Simulation summary

Calculations on the (100) surface of NbW2 (Cmmm) (8.0 Å film) with HSE06 hybrid DFT yield a calculated band gap of 0.00 eV. With HSE06 hybrid DFT, we obtain for the (100) surface of MgSc2Au2 (P4/mbm) (19.1 Å film) a calculated band gap of 0.00 eV. Calculations on ordered Hg0.6Zn0.4Te(1 0 0) (Imm2) (film 8.9 angstroms in thickness) with HSE12s yield a calculated band gap of 1.74 eV. With HSE06 hybrid DFT, we obtain for Ag2Zn8Ga(1 0 0) (C2/m) (film 6.7 angstroms in thickness) a calculated band gap of 0.00 eV. Calculations on CrSi2-type tantalum digermanide(11-20) (film 9.1 angstroms in thickness) with vdW-DF3-opt1 yield a calculated band gap of 0.00 eV. As measured, bulk TaGe2 (C40, P6222) has a band gap of 0 eV (a metal, no gap). With HSE06 hybrid DFT, we obtain for V4WRu(1 0 0) (Cmmm) (film 4.2 angstroms in thickness) a calculated band gap of 0.00 eV. With HSE06 hybrid DFT, we obtain for K2Ir2Te3Se (Cm) a calculated band gap of 1.68 eV. Calculations on the (001) surface of BaSnF6 (Fm-3m) (13.6 Å film) with TASK yield a calculated band gap of 7.75 eV. Calculations on Y2RhPd(1 1 0) (Fm-3m) (film 4.8 angstroms in thickness) with r2SCAN+SOC yield a calculated band gap of 0.00 eV. With DFT (PBEsol), we obtain for Ni2HfGe2 (P4/nmm) a calculated band gap of 0.00 eV. Calculations on LaFeF6(0 0 1) (Fm-3m) (film 4.3 angstroms in thickness) with PBEsol+DMFT yield a calculated band gap of 5.04 eV. Calculations on Rh5NiAl4(1 1 0) (P4/mmm) (film 4.2 angstroms in thickness) with HSE06 hybrid DFT yield a calculated band gap of 0.00 eV. Calculations on Hf4GaGeC2(11-20) (P-6m2) (film 6.5 angstroms in thickness) with r2SCAN meta-GGA yield a calculated band gap of 0.00 eV. Calculations on Pd4Ag5(0 0 1) (I4/mmm) (film 7.9 angstroms in thickness) with DFT (PBEsol) yield a calculated band gap of 0.00 eV. Calculations on Ba5AgZn4(1 1 0) (P4/mmm) (film 11.3 angstroms in thickness) with HISS yield a calculated band gap of 0.00 eV. With DFT-LDA, we obtain for Cr2ZrS4(0 0 1) (C2/m) (film 10.8 angstroms in thickness) a calculated band gap of 0.00 eV. With DFT (PBEsol), we obtain for a (10-10) film of Hf2Co3Ge (about 9 Å thick (on the ordered crystal's own axes), with Mn for the outermost Co) a calculated band gap of 0.00 eV. Calculations on Ca2CdBi2(1 0 0) (Cmc21) (film 9.5 angstroms in thickness) with HSE03+SOC yield a calculated band gap of 0.17 eV. Calculations on the (001) surface of TlMnCl3 (Pnma) (7.2 Å film) with HSE06 hybrid DFT yield a calculated band gap of 4.20 eV. Calculations on a (10-10) thin film of MgZrAl (roughly 14 angstroms thick, using the ordered phase's crystallographic axes, outermost aluminum atoms replaced by indium) with HISS yield a calculated band gap of 0.00 eV. Calculations on PbSnSe2 (R-3m) with HISS yield a calculated band gap of 0.29 eV. With HSE06 hybrid DFT, we obtain for MoRh2 (P21/m) a calculated band gap of 0.00 eV. As measured, MoRh2 (ε, hexagonal, P63/mmc) has a band gap of 0 eV (a metal, no gap). With DFT (PBEsol), we obtain for Mn4RhCo3 (I4/mmm) a calculated band gap of 0.00 eV. With HSE06 hybrid DFT, we obtain for a (110) thin film of Pd2AuBi (around 9 angstroms thick, outermost gold swapped out for platinum) a calculated band gap of 0.00 eV.